DFT results

L12 Ni3Mn (Pm-3m) (+2% uniaxial deformation along [110], cell otherwise fixed) was studied in MEAM (force field) (remark: without LO-TO splitting), where its maximum zone-center phonon frequency (no LO-TO splitting) equals 307 1/cm.
BiCdO2I (I4mm) was studied in r2SCAN (remark: without LO-TO splitting), where its maximum zone-center phonon frequency (no LO-TO splitting) equals 449 1/cm.
Within HSE06, Cu3IrMg2 (R-3m) is found to have a density of electronic states g(E) within roughly 0.4 eV on either side of the Fermi level of 0.308 states/eV per atom.
Sc3SbSe2Te4 (R3m) was studied in r2SCAN+D3(BJ), where its harmonic average of the effective mass of holes over crystal directions equals 0.503 m_0.
Within LAK, PtPdFe2 (I-4m2) (remark: doubtful: it includes the strain energy of another functional's geometry) is found to have a ΔE_mix vs. I41/amd FePt and I41/amd FePd of -21.07 meV/atom.
CuZrGe (P6_3/mmc) was studied in PET-OMat-S (machine-learned potential), where its VRH shear modulus G equals 68.30 GPa, its Young's modulus E in the Hill approximation equals 173.1 GPa, its single-crystal elastic constant C11 equals 252.9 GPa, its single-crystal elastic constant C12 equals 75.55 GPa, its single-crystal elastic constant C13 equals 100.8 GPa and its single-crystal elastic constant C33 equals 121.8 GPa.
Within r2SCAN, TiIrGe (P-6m2) (+0.75% uniaxial strain along [0001]) is found to have an a-axis length of 4.250 Å, a c of 2.887 Å, a volumetric mass density of 11.50 g cm⁻³, a mean NN distance of 2.584 Å, a minimum first-shell coordination distance d_min of Ti of 2.847 Å and a distance from titanium to the furthest atom in its first coordination sphere of 2.887 Å.
InLaOSe2 (Aem2) was studied in DSH, where its calculated minimum vertical band gap equals 2.164 eV.
CdRb2F2Cl2 (I4/mmm) was studied in r2SCAN (remark: without LO-TO splitting), where its maximum zone-center phonon frequency (no LO-TO splitting) equals 316 1/cm.
Within PBEsol+D3, CdMgBaGe2 (F222) (remark: doubtful: it includes the strain energy of another functional's geometry) is found to have a ΔE_mix vs. I4/mmm BaMg2Ge2 and I4/mmm BaCd2Ge2 of -14.52 meV/atom.
BN (P-6m2) (+1.5% uniaxial strain parallel to [0001]) was studied in HSE06+BSE, where its Eb (lowest direct exciton) equals 0.718 eV, its lowest bright exciton energy equals 5.107 eV and its n_BSE(589 nm) equals 2.168. In the lab, unstrained BN (cubic, F-43m) shows a refractive index of 2.12. In the lab, unstrained BN (hBN, P63/mmc) shows an exciton binding energy of 0.149 eV (single crystal, optical absorption and cathodoluminescence).
ZrSc2Mg (P4/mmm) was studied in PBEsol, where its lowest Γ-point phonon frequency excluding acoustic modes (imaginary reported as negative) equals 140.5 1/cm.